We ran RPBE ΔSCF on r2SCAN+rVV10 geometries on a surface Ti atom (bonded to 5 N, and to N of the adsorbate; 0.1 Å below the adsorbate-free surface's top heavy atom) beside intact adsorbed HNEtMe on clean TiN(100) slab (coverage 0.86 per nm²) (remark: its lab check passed, but had no case like this; its calibration, in a metal, may not carry over) and found that its core-level Ti 2p3/2 binding energy (from the Fermi level, calibrated to one measured line) is 454.88 eV.
We ran PBEsol ΔSCF on r2SCAN+rVV10 geometries on a surface Ti atom (bonded to 2 F and 3 O, and to 2 O of the adsorbate; 1.0 Å below the adsorbate-free surface's top heavy atom) beside intact adsorbed acetylacetone (enol) on fluorinated anatase TiO2 (101) with 5.2 terminal F per nm² plus 5.2 bridging F per nm² (coverage 0.86 per nm²) (remark: its lab check passed, but had no case like this; its calibration, in a metal, may not carry over; a bond of the surface opens; less sure, as electrons probably drifted into a level that the hole pulls down; functionals disagree widely; less sure for a transition metal in a compound) and found that its core-level Ti 2p3/2 binding energy (from the vacuum level of the adsorbate-free surface, calibrated to one measured line) is 465.33 eV.